Computed values

ZnTe, In_{Zn}, charge state +1, free-carrier scattering neglected by r²SCAN + T-matrix and Boltzmann transport (remark: this method missed its lab check on dopants that give free carriers; the defect's scattering is probably a little low; the change in the bonds probably reaches beyond the atoms calculated) -> lattice contribution to the thermal conductivity at 300 K with 1 × 10¹⁷ defects per cm³ 18.1 W m-1 K-1, lattice thermal conductivity κL (300 K, 1e18 defects/cm³) 18.1 W m-1 K-1, phonon thermal conductivity at 300 K and a defect density of 1 × 10¹⁹ cm⁻³ 17.8 W m-1 K-1, κL at 300 K with 1 × 10²⁰ defects/cm³ 15.9 W m-1 K-1, phononic thermal conductivity at 300 K with 1 × 10²¹ defects per cubic centimetre 9.18 W m-1 K-1
ZnInGaO₄ (R3m), N_{O}, ordered structure, O site coordinated by 3 Ga and 1 Zn, neutral charge state, 1 unpaired electron, defect concentration 1×10²⁰ cm⁻³ by r²SCAN + T-matrix and Boltzmann transport (remark: this method missed its lab check; leaves out scattering by the defect's spin or reorientation; the real, disordered material conducts heat much less well) -> lattice contribution to the thermal conductivity in the c direction at 300 K 17.0 W m-1 K-1